DFT results

compound & space group & system & experiment & method & E$_{form}$ [eV per atom] \\
\hline
trigonal HgNb$_{6}$Te$_{8}$ & P-3 & - & - & DFT (r2SCAN) & -0.52 \\
Lu(SeO3)F & P21/m & - & - & r²SCAN+rVV10 & -2.57 \\
Cs2GeO2Se & P21/m & - & - & r²SCAN+rVV10 & -1.64 \\
tetragonal Li$_{4}$Hg$_{3}$Sb & I4/mmm & - & - & r²SCAN+rVV10 & -0.42 \\
orthorhombic IrPt$_{2}$ & Cmcm & - & - & DFT (r2SCAN) & 0.08 \\
rhombohedral ScAlCO & R-3m & - & - & DFT (r2SCAN) & -1.92 \\
rhombohedral BiGeTe$_{3}$ & R-3 & - & - & r²SCAN+D4 & -0.20 \\
monoclinic Zr$_{3}$TiN & C2/m & - & - & DFT (r2SCAN) & -0.78 \\
trigonal BaMg$_{5}$Sb$_{4}$ & P-3m1 & - & - & DFT (r2SCAN) & -0.72 \\
tetragonal ZrNbGa$_{6}$ & P4/mmm & - & - & DFT (r2SCAN) & -0.43 \\
Te2O5 & P21 & - & - & DFT (r2SCAN) & -1.00 \\
orthorhombic Sc$_{2}$Sn & Pnma & - & - & DFT (r2SCAN) & -0.63 \\
α-titanium aluminium carbide 312 & - & - & - & r²SCAN+rVV10 & -0.90 \\
Nb5GaSn2 & I4/mcm & - & - & DFT (r2SCAN) & -0.31 \\
Hf9W4B & P63/mmc & - & - & DFT (r2SCAN) & -0.17 \\
cubic GeSi$_{7}$ & P-43m & - & - & DFT (r2SCAN) & 0.00 \\
Ca2SnO4 & Pbam & - & - & DFT (r2SCAN) & -2.73 \\
GaPO4 & P6222 & - & GaPO4 (trigonal, P3121): formation enthalpy = -1413 kJ/mol, or -2.441 eV/atom & DFT (r2SCAN) & -2.26 \\
orthorhombic Cd$_{4}$SeS$_{3}$ & Pmn2$_{1}$ & - & - & DFT (r2SCAN) & -0.80 \\
orthorhombic VPd$_{2}$ & Immm & - & - & DFT (r2SCAN) & -0.32 \\
monoclinic scandium pyrosilicate (Sc$_{2}$Si$_{2}$O$_{7}$) & P2$_{1}$/c & - & - & DFT (r2SCAN) & -3.44 \\
CaBe2Ge2-type YIr$_{2}$Si$_{2}$ & - & - & - & DFT (r2SCAN) & -1.15 \\
hexagonal Ni$_{4}$SnAs$_{3}$ & P-6m2 & - & - & DFT (r2SCAN) & -0.26 \\
trigonal La$_{2}$AlGe$_{6}$ & P-3m1 & spin polarisation off & - & DFT (r2SCAN) & -0.38 \\